DFT results

Compound & Symmetry & Case & Theory & Local magnetic moment on the solute atom [μB] & Total magnetization change on defect formation [μB] \\
\hline
face-centered cubic Co & - & Ti$_{Co}$ & DFT-PBEsol & -0.5 & -4.9 \\
fcc Ni & - & Cd$_{Ni}$ & RPBE & -0.1 & -1.7 \\
bcc Fe & Im$\bar{3}$m & Mn$_{Fe}$ & DFT-PBEsol & 1.0 & -1.2 \\
Au & Fm$\bar{3}$m & W$_{Au}$–Va$_{Au}$ complex, most stable configuration on the diffusion path & DFT-PBEsol & 0.0 & 0.0 \\
fcc Cu & - & Cr$_{Cu}$ & DFT-r2SCAN & 3.4 & 4.1 \\
hcp Ti & - & Mg$_{Ti}$–Va$_{Ti}$ complex, most stable configuration on the diffusion path & RPBE & 0.0 & 0.0 \\
Ag & Fm$\bar{3}$m & Ti$_{Ag}$ & DFT-r2SCAN & 1.4 & 1.9 \\